{"compound": "Mn₂Fe₄Co", "space_group": "No. 160", "system": "(112̄0) face, 4.9 Å thick film", "method": "r2SCAN", "WF [eV]": 4.0}
{"compound": "Hg₃SeTe₂", "space_group": "No. 44", "system": "(010) face, 20.3 Å thick film", "method": "vdW-DF2", "WF [eV]": 5.2}
{"compound": "AuAg₂S₂", "space_group": "No. 139", "system": "(101) face, 7.2 Å thick film", "method": "vdW-DF-C09", "WF [eV]": 5.5}
{"compound": "MnAu₃", "system": "slab model of the (0001) surface, thickness: approx. 9 Å", "method": "HSE06", "remark": "not the ground state", "WF [eV]": 4.8}
{"compound": "WMo", "space_group": "No. 67", "system": "(010) face, 6.7 Å thick film", "method": "optB88-vdW", "WF [eV]": 4.6}
{"compound": "Ti₃Rh₄Au", "space_group": "No. 166", "system": "(101̄0) face, 3.8 Å thick film", "method": "HSE06", "WF [eV]": 4.2}
{"compound": "SnTe₃", "space_group": "No. 129", "system": "(100) face, 11.0 Å thick film", "method": "v2-sregTM", "WF [eV]": 4.5}
{"compound": "Rh₄Pd", "system": "slab model of the (001) surface, roughly 14 Å in thickness, corresponding to a {110} face of the cubic parent", "method": "HSE06", "WF [eV]": 4.8}
{"compound": "Y₆BiSe₅", "space_group": "No. 12", "system": "(010) face, 6.1 Å thick film", "method": "LDA", "WF [eV]": 3.1}
{"compound": "Ta₃Ag₂", "space_group": "No. 139", "system": "(110) face, 9.5 Å thick film", "method": "r2SCAN", "WF [eV]": 4.6}
{"compound": "iridium diphosphide", "space_group": "No. 14", "system": "(010) face, 8.7 Å thick film", "method": "HISS", "remark": "doubtful", "WF [eV]": 5.2}
{"compound": "Pd₃CuZn", "space_group": "No. 63", "system": "(010) face, 8.3 Å thick film", "method": "r²SCAN+SOC", "remark": "doubtful", "WF [eV]": 4.8}
{"compound": "RhO2", "space_group": "Pa-3", "system": "(110) surface, 6.8 Å film", "method": "r2SCAN", "WF [eV]": 5.7}
{"compound": "Y3RhGa3Sn2", "system": "(10-10) film, about 12 Å thick (on the ordered crystal's own axes), with Si for the outermost Sn", "method": "HSE06", "WF [eV]": 3.2}
{"compound": "La3ZnIn2", "space_group": "P-3m1", "system": "(10-10) surface, 14.1 Å film", "method": "HSE06", "WF [eV]": 3.1}
{"compound": "Ca₃Ag₂Zn", "space_group": "No. 65", "system": "(100) face, 12.8 Å thick film", "method": "r2SCAN", "WF [eV]": 2.9}
{"compound": "Mg8Bi", "space_group": "I4/mmm", "system": "(110) surface, 13.7 Å film", "method": "HSE06", "WF [eV]": 3.8}
{"compound": "Rh2AgZn3", "space_group": "Cmmm", "system": "(010) surface, 19.0 Å film", "method": "PBEsol", "WF [eV]": 4.8}
{"compound": "Ta₇Se₁₂", "space_group": "No. 12", "system": "isolated sheet, 2-layer stack", "method": "r2SCAN", "WF [eV]": 5.5}
{"compound": "TaV₂Co₅", "space_group": "No. 139", "system": "(100) face, 5.4 Å thick film", "method": "r2SCAN", "remark": "doubtful", "WF [eV]": 4.4}
{"compound": "CaMg₃Zn", "space_group": "No. 11", "system": "(010) face, 8.5 Å thick film", "method": "r2SCAN", "WF [eV]": 3.4}
{"compound": "PdGaAl", "space_group": "No. 107", "system": "(100) face, 8.3 Å thick film", "method": "HISS", "WF [eV]": 4.8}
{"compound": "MnBiO₄", "space_group": "No. 141", "system": "(110) face, 10.2 Å thick film", "method": "PBEsol", "WF [eV]": 5.6}
{"compound": "IrRh2CoAl4", "space_group": "R-3m", "system": "(10-10) surface, 4.8 Å film", "method": "HSE06", "WF [eV]": 4.6}
{"compound": "ScZrRuIr", "space_group": "No. 216", "system": "(110) face, 4.5 Å thick film", "method": "r2SCAN", "WF [eV]": 4.0}
{"compound": "LuFeNO", "space_group": "No. 123", "system": "(110) face, 6.9 Å thick film", "method": "TM", "WF [eV]": 3.0}
{"compound": "YIrPtSi₂", "space_group": "No. 129", "system": "(100) face, 6.1 Å thick film", "method": "HSE12", "WF [eV]": 4.3}
{"compound": "MgNi₂Cu₃", "space_group": "No. 166", "system": "(0001) face, 6.3 Å thick film", "method": "r2SCAN", "WF [eV]": 4.3}
{"compound": "RhCoZnAl", "space_group": "No. 216", "system": "(110) face, 8.2 Å thick film", "method": "PBEsol", "WF [eV]": 4.8}
{"compound": "WGeAs", "space_group": "No. 12", "system": "(010) face, 6.5 Å thick film", "method": "HSE06", "WF [eV]": 4.9}
{"compound": "Ta₂Pt", "space_group": "No. 140", "system": "(100) face, 12.7 Å thick film", "method": "mTASK", "WF [eV]": 3.2}
{"compound": "NiSnSb₂", "space_group": "No. 156", "system": "(112̄0) face, 8.2 Å thick film", "method": "BLYP", "WF [eV]": 3.8}